{"compound": "ordered CaCl₁.₅Br₀.₅", "space_group": "P3m1", "method": "PBE+D3(BJ)", "electron effective mass [electron masses]": 1.01}
{"compound": "ordered Hf₀.₂₅Ti₀.₇₅O₂", "space_group": "C2/m", "system": "ε_[001] = -1.5%, uniaxial", "method": "WC", "electron effective mass [electron masses]": 0.91}
{"compound": "Al3B5N8", "space_group": "Pmm2", "system": "at 1 GPa", "method": "r²SCAN", "electron effective mass [electron masses]": 0.70}
{"compound": "GeZrO₄", "space_group": "Pc", "system": "lattice parameters set to HfZrO₄ values", "method": "PBE+U", "electron effective mass [electron masses]": 0.95}
{"compound": "rock-salt CsBr", "method": "LDA", "electron effective mass [electron masses]": 0.37}
{"compound": "Sc₂InAlO₆", "space_group": "R3", "system": "biaxially strained by +2% in the (0001) plane, cell otherwise fixed", "method": "LDA", "electron effective mass [electron masses]": 0.44}
{"compound": "ordered InSe₀.₇₅S₀.₂₅", "space_group": "P3m1", "method": "optB86b-vdW", "electron effective mass [electron masses]": 0.07}
{"compound": "NaVS₃", "space_group": "R3c", "method": "PBEsol", "remark": "doubtful: the gap is so narrow that the bands may be inverted", "electron effective mass [electron masses]": 0.82}
{"compound": "HfWO5", "space_group": "Pmn21", "method": "PBE", "electron effective mass [electron masses]": 0.68}
{"compound": "GeF₂", "space_group": "P2₁2₁2₁", "method": "GLLB-SC", "remark": "doubtful", "electron effective mass [electron masses]": 1.17}
{"compound": "fluorite-type MgF₂", "system": "ε_[110] = -1%, uniaxial", "method": "vdW-DF-cx", "electron effective mass [electron masses]": 0.49}
{"compound": "natrite (Na₂CO₃)", "system": "under biaxial strain of -1% in the (010) plane", "method": "PBEsol", "electron effective mass [electron masses]": 0.62}
{"compound": "In3GaO6", "space_group": "R3", "method": "PBE", "electron effective mass [electron masses]": 0.16}
{"compound": "Ba₄Hf₃ZrO₁₀S₂", "space_group": "P4mm", "system": "under biaxial strain of +2% in the (001) plane", "method": "PBE", "electron effective mass [electron masses]": 0.52}
{"compound": "TaNb₂VO₁₀", "space_group": "Pm", "system": "under 6 GPa pressure", "method": "r²SCAN", "remark": "doubtful", "electron effective mass [electron masses]": 1.36}
{"compound": "alpha-PbF2", "space_group": "Pnma", "system": "+0.5% biaxial strain in the (010) plane", "method": "PBE", "electron effective mass [electron masses]": 0.82}
{"compound": "P₂WO₈", "space_group": "Pnnm", "method": "PBE", "electron effective mass [electron masses]": 1.04}
{"compound": "AgReO₄", "space_group": "I4₁/a", "method": "PBE", "electron effective mass [electron masses]": 1.04}
{"compound": "Ga₄TeSeS₂", "system": "2D sheet, +2% equibiaxial in-plane strain", "method": "LDA", "electron effective mass [electron masses]": 0.18}
{"compound": "NbVO₅", "space_group": "Cm", "system": "under biaxial strain of -3.6% in the (001) plane", "method": "r²SCAN", "electron effective mass [electron masses]": 2.03}
{"compound": "BaSrTi₂O₆", "space_group": "P4/mmm", "system": "under biaxial strain of -2% in the (110) plane", "method": "PBE", "electron effective mass [electron masses]": 0.57}
{"compound": "Cd3HgZn2S6", "space_group": "Cm", "system": "+1.2% uniaxial strain along [100]", "method": "RPBE", "electron effective mass [electron masses]": 0.15}
{"compound": "AuCrO₂", "space_group": "C2/m", "method": "PBEsol+U", "electron effective mass [electron masses]": 0.79}
{"compound": "Sr₃Hf₂ZrO₉", "space_group": "P4/mmm", "method": "r²SCAN", "electron effective mass [electron masses]": 0.53}